Calculated properties

1. 3R-LaCuO2, at 8 gigapascals: r2SCAN calculated smallest direct gap 2.763 eV
2. antifluorite Na2S (Fm-3m), +2% biaxial strain in the (001) plane: HSE06@PBE calculated smallest direct gap 3.354 eV
3. Sr2NI (R-3m, no. 166): PBE calculated smallest direct gap 1.901 eV
4. wurtzite MgSe: PBEsol calculated smallest direct gap 2.516 eV; vs lab value: MgSe (zincblende, F-43m): band gap = 4.0 eV